First-principles data

Within r2SCAN, HfSi2GeO8 [Cmm2] (pressurized to 3 GPa) is found to have a frequency of the lowest Γ-point optical mode (negative values denote imaginary frequencies) of 57.48 cm^-1, an orientationally averaged electronic relative permittivity εr,∞ of 3.859 and a n_avg (long-wavelength limit, mean over directions) of 1.964.
Hg2MgZn3S4Se2 [Pm] was studied in r2SCAN, where its computed bandgap equals 0.6 eV.
CuAgGa4As2Te4 [C222] was studied in PBEsol, where its mean atomic volume equals 26 A^3/atom.
yttrium oxide bromide [P4/nmm] (with the lattice vectors of LaOBr) was studied in PBEsol, where its computed lowest direct band-gap energy E_dir equals 3.849 eV.
Within PBEsol, Au2InAlS2Se2 [P1] is found to have a mean atomic volume of 23 A^3/atom.
Within PBEsol, BaPb3O4 [I4mm] (+1.5% [100] uniaxial strain, lateral dimensions fixed) is found to have a computed bandgap of 1.9 eV.
titanium orthosilicate [Cmmm] (pressurized to 20 GPa) was studied in r2SCAN, where its maximum distance from Si to its first-shell neighbors equals 1.780 Å and its volumetric change equals -6.246 %.
Within HSE06+D3(BJ), 1T-hafnium(IV) sulfide (+1.2% shear deformation between [1-100] and [11-20]) is found to have a computed lowest direct band-gap energy E_dir of 2.805 eV.
Cs2K2Cd4AsP3 [Cm] (at 1 GPa) was studied in r2SCAN, where its computed lowest direct band-gap energy E_dir equals 0.644 eV.
Ba2AgCu2 [R-3m] was studied in r2SCAN, where its free-carrier plasma energy averaged over all directions equals 3.008 eV, its basal-plane Drude plasma energy ħω_p equals 3.356 eV, its c-axis Drude plasma frequency equals 2.150 eV, its direction-averaged ρλ equals 25.53 10⁻¹⁶ Ω m², its resistivity–mean free path product in the basal plane equals 22.07 10⁻¹⁶ Ω m² and its c-axis resistivity–mean free path product equals 37.15 10⁻¹⁶ Ω m².
Within r2SCAN, Co2ZnGe2 [P-3m1] is found to have an electronic density of states near the Fermi level (within about 0.2 eV) of 0.603 states/eV per atom, a free-carrier plasma energy averaged over all directions of 4.659 eV, a basal-plane Drude plasma energy ħω_p of 5.145 eV, a c-axis Drude plasma frequency of 3.488 eV, a direction-averaged ρλ of 10.33 10⁻¹⁶ Ω m² and a resistivity–mean free path product in the basal plane of 8.195 10⁻¹⁶ Ω m².
Within MACE-MPA-0 (machine-learned potential), Ca2SnF8 [C2/m] is found to have a mean atomic volume of 15 A^3/atom.
Zr2CrFe3 [R-3m] was studied in PET-OMat-S (machine-learned potential) (remark: not the ground state), where its compression modulus equals 115 GPa.
CsGaSe2 [C2/c] was studied in PBEsol, where its hole effective mass (harmonic mean over directions) equals 1.251 mₑ, its polycrystalline shear modulus in the Voigt-Reuss-Hill approximation equals 6.88 GPa, its Young's modulus E in the Hill approximation equals 17.66 GPa, its isotropic Poisson ratio (VRH) equals 0.283 and its polycrystalline longitudinal sound velocity equals 2.249 km/s.
PtAl4Si [P4/mmm] was studied in PET-OMat-S (machine-learned potential), where its polycrystalline shear modulus in the Voigt-Reuss-Hill approximation equals 37.50 GPa, its Young's modulus E in the Hill approximation equals 98.96 GPa, its elastic stiffness coefficient c11 equals 151.8 GPa, its elastic stiffness coefficient c12 equals 65.74 GPa, its elastic stiffness coefficient c13 equals 69.61 GPa and its elastic stiffness coefficient c33 equals 115.2 GPa.
TiSi3C4 [Amm2] (-1% biaxial strain in the (001) plane) was studied in M08-SO, where its computed lowest direct band-gap energy E_dir equals 5.087 eV.
SrCaNBr [P-3m1] was studied in PBEsol, where its electron band mass equals 0.74 mₑ.
Within PBEsol, TeSe3O12 [P2] (+3% shear deformation between [001] and [010]) is found to have a computed lowest direct band-gap energy E_dir of 1.022 eV.
Within optB86b-vdW, Nb2V2GeSi [P4mm] is found to have a mean atomic volume of 15 A^3/atom.
Within r2SCAN, Li2HgSnSeTe3 [Cm] is found to have a mean atomic volume of 31 A^3/atom.
Within HSE06, NbTiMo2 [Imm2] is found to have a formation energy of -0.1 eV atom⁻¹.
YTlSe2 [P63/mmc] (+1% biaxial strain parallel to (0001)) was studied in TASK, where its computed lowest direct band-gap energy E_dir equals 3.273 eV.
Within LDA, lutetium vanadate [P2/c] (remark: doubtful: it includes the strain energy of another functional's geometry) is found to have a formation energy of -3.2 eV atom⁻¹.
Nb2Mo4RhPt [Pmmm] was studied in PET-OMat-S (machine-learned potential), where its formation energy equals -0.1 eV atom⁻¹.